With HSE, we obtain for an ultrathin sheet of SrInBF₆ in #1 (1-layer) a computed band gap of 4.39 eV.
With r²SCAN, we obtain for a Cl atom occupying an O lattice site (Cl_O) in K₂RuO₂F₄ in #12 (site fraction 1/8) a unit cell dimension a of 9.931 Å, a length of lattice vector b of 5.913 Å, a lattice constant c of 4.697 Å, a mean dopant–nearest-neighbour distance of 2.376 Å and a volumetric strain based on volume per atom of 5.100 %.
With r²SCAN, we obtain for ZrPd₅Zn₄ in #123 a ΔHf of -0.61 eV per atom.
Calculations on the (110) surface of In5S7 in C2/m (10.8 Å film) with r2SCAN+SOC yield a density of states within about 0.2 eV of the Fermi energy of 0.246 states/eV per atom.
Calculations on Cd substituting for Al in ZnAl2O4 spinel in Fd-3m (1 in 16) with r2SCAN+rVV10 yield a net spin magnetic moment per cell of 1 Bohr magnetons and a max. atomic spin moment ms of 0.119 Bohr magnetons.
Calculations on Hf₃S₂SeTe₃ in #157 with rVV10 yield an elastic stiffness constant C33 of 40.01 GPa, an elastic stiffness constant C44 of 10.23 GPa and a Poisson's ratio (Voigt–Reuss–Hill average) of 0.243.
With rMS-RPBEl, we obtain for the (100) surface of Rh3Ga in I4/mmm (7.7 Å film) a WF of 4.68 eV.
Calculations on Sc2S in P4/nmm with TASK yield a density of states within about 0.4 eV of the Fermi energy of 0.587 states/eV per atom.
With OFR2, we obtain for neutral H at an interstitial site (Hᵢ) in MgAg₂Cu in #119 (36-atom simulation cell) a density of states within about 0.4 eV of the Fermi energy of 0.281 states/eV per atom.
Calculations on an Au atom occupying a Co lattice site (Au_Co) in CsCl-type CoSi in #221 (site fraction 1/16) with r2SCAN+rVV10 yield a density of states within about 0.4 eV of the Fermi energy of 0.484 states/eV per atom, a spin polarization near EF of -58.28 %, a net spin magnetic moment per cell of 12.77 Bohr magnetons and a max. atomic spin moment ms of 0.994 Bohr magnetons.
With HSE, we obtain for a neutral Ag vacancy defect (Vac_Ag) (6-fold site) in Ca₃Ag₄Al₇ in #2 (28-atom simulation cell) a density of states within about 0.4 eV of the Fermi energy of 0.318 states/eV per atom.
Calculations on HfIrSb in #111 with GGA-PBEsol yield a ΔHf of -0.64 eV per atom.
Calculations on a neutral Ru vacancy defect (Vac_Ru) (next to 2 Ge, 2 Mo, 4 Ru and 6 Si) in Mo₂Ru₃Si₃Ge₂ in #10 (30-atom simulation cell) with HISS yield a density of states within about 0.4 eV of the Fermi energy of 0.390 states/eV per atom.
Calculations on a neutral Pd vacancy defect (Vac_Pd) in Sc₅Pd₂As in #69 (32-atom simulation cell) with GGA-PBEsol yield a density of states within about 0.4 eV of the Fermi energy of 1.035 states/eV per atom.
With GGA-PBEsol, we obtain for a Ta atom occupying a Ti lattice site (Ta_Ti) in orthorhombic CaTiO₃ (25% Ta doping) (remark: doubtful) a net spin magnetic moment per cell of 0.137 Bohr magnetons and a max. atomic spin moment ms of 0.033 Bohr magnetons.
With rMS-RPBEl, we obtain for neutral antisite Ag on the Ni sublattice (Ag_Ni) in AgNi₂GaF₈ in #65 (24-atom host supercell, chemical potentials taken from the elemental phases) (remark: doubtful: it includes the strain energy of another functional's geometry) a ΔEf of 2.13 eV.
With HSE, we obtain for Ir₃Ni₄ in #139 a density of states within about 0.4 eV of the Fermi energy of 0.826 states/eV per atom.
Calculations on an ultrathin sheet of GeBi₂Se₄ in #160 (1-layer) with HSE yield a computed minimum direct energy gap of 0.788 eV.
Calculations on In₆Te₂SeS₁₂ in #87 with r²SCAN yield a cell volume per atom of 26.0 A^3/atom.
Calculations on a neutral B vacancy defect (Vac_B) (site 1 of 5) in Al₃B₅N₅P₃ in #8 (32-atom host supercell, chemical potentials taken from the elemental phases) with HSE06+D3(BJ) (remark: doubtful: it includes the strain energy of another functional's geometry) yield a ΔEf of 4.40 eV.
Calculations on W4Ir5Zn in P4/mmm with r2SCAN+SOC yield a density of states within about 0.2 eV of the Fermi energy of 0.421 states/eV per atom.
Calculations on Zr₄RhGa(100) surface in #97 (d_slab = 13.3 Å) with DFT-LDA (remark: doubtful: it includes the strain energy of another functional's geometry) yield a surface energy of 2.20 J/m^2.
With HSE, we obtain for Fe₂PtNi in #119 a total magnetic moment per atom of 1.94 Bohr magnetons per atom.
Calculations on a thin film exposing the (010) face of Ba₃Au₄ (ca. 12 Å thick, outermost gold exchanged for silver) with r²SCAN yield a density of states within about 0.2 eV of the Fermi energy of 0.585 states/eV per atom.